DFT results

Q: What does DFT (r2SCAN) give for InNaTe<sub>2</sub> [I4/mcm] (remark: without LO-TO splitting)?
A: The highest zone-center phonon frequency is 191 cm⁻¹.

Q: What does MACE-MPA-0 (machine-learned potential) give for Cu<sub>2</sub>NiSi [I4/mmm] (remark: without LO-TO splitting)?
A: The highest zone-center phonon frequency is 266 cm⁻¹.

Task: estimate the PET-OMAD-S (machine-learned potential) result for Mg6Ir2Rh [P-3m1] (remark: without LO-TO splitting).
Answer: highest zone-center phonon frequency 349 cm⁻¹

Task: estimate the PET-OMAD-S (machine-learned potential) result for NbW<sub>2</sub>Ta [F-43m] (remark: without LO-TO splitting).
Answer: highest zone-center phonon frequency 228 cm⁻¹

Q: What does DFT-PBEsol give for GaNb<sub>2</sub>P [R-3m] (on the lattice of Zr2GaP) (remark: without LO-TO splitting)?
A: The highest zone-center phonon frequency is 371 cm⁻¹.

Task: estimate the DFT (r2SCAN) result for ZnMgSeS [P1] (remark: without LO-TO splitting).
Answer: highest zone-center phonon frequency 353 cm⁻¹

Task: estimate the DFT (r2SCAN) result for BaNi3 [R-3m] (-1% uniaxial strain along [0001]) (remark: without LO-TO splitting).
Answer: highest zone-center phonon frequency 262 cm⁻¹

Task: estimate the DFT (LDA) result for IrSrGe<sub>2</sub> [R-3m] (remark: without LO-TO splitting).
Answer: highest zone-center phonon frequency 205 cm⁻¹

Q: What does hybrid DFT (HSE06) give for Mo<sub>4</sub>W<sub>3</sub>Ta [Pmmm] (+0.75% biaxial strain in the (100) plane) (remark: without LO-TO splitting)?
A: The highest zone-center phonon frequency is 266 cm⁻¹.

Task: estimate the DFT (r2SCAN) result for Cr<sub>3</sub>Ge [Pm-3n] (-1.5% biaxial strain in the (111) plane) (remark: without LO-TO splitting).
Answer: highest zone-center phonon frequency 343 cm⁻¹

Task: estimate the PET-MAD-S 1.6 (machine-learned potential) result for Zr<sub>3</sub>Mg [I4/mmm] (+0.75% biaxial strain in the (001) plane) (remark: without LO-TO splitting).
Answer: highest zone-center phonon frequency 242 cm⁻¹

Q: What does DFT (r2SCAN) give for Zn<sub>2</sub>Hg<sub>2</sub>CdSe<sub>5</sub> [R3m] (remark: without LO-TO splitting)?
A: The highest zone-center phonon frequency is 223 cm⁻¹.

Task: estimate the PET-OMAD-S+D3(BJ) (machine-learned potential) result for HfAgYS<sub>4</sub> [Imma] (remark: without LO-TO splitting).
Answer: highest zone-center phonon frequency 362 cm⁻¹

Q: What does DFT-PBEsol give for Rb2NaLiZn2O4 [Cm] (remark: without LO-TO splitting)?
A: The highest zone-center phonon frequency is 608 cm⁻¹.

Task: estimate the PET-OMat-S (machine-learned potential) result for BeHgZnTe3 [Imm2] (remark: without LO-TO splitting).
Answer: highest zone-center phonon frequency 433 cm⁻¹

Task: estimate the hybrid DFT (HSE06) result for V<sub>2</sub>TaTiGe<sub>2</sub> [P4mm] (remark: without LO-TO splitting).
Answer: highest zone-center phonon frequency 343 cm⁻¹